First-principles data

According to DFT (PBEsol), the Ta<sub>3</sub>Mn(110) surface (P4/mmm) (8.8 Å film) has a density of states within about 0.2 eV of the Fermi level of 0.989 states/eV per atom.